[r2SCAN+rVV10] ordered K0.5Na0.5BiCl4 (P2/m, no. 10): computed band gap = 2.8 eV
[HSE] CaTiF5 (C2/c, no. 15): computed least direct gap = 3.33 eV